LAK on r2SCAN geometries gives an O atom (bonded to 3 Ga; 3.55 Å from the defect) at interstitial H (charge +1; as a hydroxyl; nearest metals Ga at 2.4 Å, Ga at 2.4 Å, Ga at 2.5 Å, Ga at 2.9 Å and Zn at 3.1 Å) in a-GaZnO (Ga:Zn = 5:1) (remark: such values missed their lab check; a learned potential made the glass) an electric quadrupole coupling constant C_Q of the O-17 nucleus of 4.43 MHz. r2SCAN meta-GGA predicts that cleavage on the (110) plane of Si [Fd-3m] (cut between atomic planes 1.92 Å apart) (remark: not checked against measurements; the clean faces are a reconstruction, which may need heat to form) has a relaxed W_sep (1×1 cell, total for the two surfaces) of 3.47 J m⁻².